Computed values

formula; functional; remark; shortest adsorbate-to-substrate Br–Mo bond distance [Å]; shortest adsorbate-to-substrate Si–Mo bond distance [Å]; shortest adsorbate-to-substrate H–Mo bond distance [Å]; d(Br–Si) in the adsorbate [Å]; d(Si–H) in the adsorbate [Å]
SiHBr2 adsorbed on the Mo(110) surface; rev-vdW-DF2; some starts fell apart, so it may be short-lived; 2.96; 2.44; 1.93; 2.32; 1.66